Simulation summary

| Compound | Case | Theory | Remark | Nuclear quadrupole coupling constant C_Q of ⁶⁷Zn [MHz] | Electric-field-gradient (EFG) asymmetry η |
|---|---|---|---|---|---|
| amorphous InGaZnO₄ generated with a cooling rate of 3 K/ps | Zn atom (bonded to 3 O; to 4 O without the defect; 1.75 Å from the defect) at an O vacancy (charge 0; the missing O was bonded to 3 In and 1 Zn; nearest metals Zn at 1.7 Å, In at 1.8 Å, In at 2.6 Å, In at 3.1 Å and In at 3.3 Å) | r2SCAN | such values missed their lab check; a learned potential made the glass | -19.9 | 0.83 |